{"compound": "glassy InGaZnO4", "system": "O atom (bonded to 2 Ga and 1 Zn; 3.20 Å from the defect) at interstitial H (charge -1; as a hydroxyl; nearest metals Zn at 2.5 Å, Zn at 2.5 Å, Ga at 2.7 Å, In at 2.9 Å and Ga at 3.0 Å)", "method": "r²SCAN", "remark": "not checked against measurements; a learned potential made the glass; it may ionize in a larger cell; metals trap two of the electrons, and in HSE06 such forms are almost never as stable as charge +1; without the cell's charged background, about 0.2 eV higher per unit of positive charge; with the core hole its sign may differ", "O 1s binding energy shift without final-state effects, relative to the O average in the defect-free film [eV]": -0.54, "initial-state contribution to the O 1s binding energy shift, referenced to the same atom with no defect present [eV]": -0.11}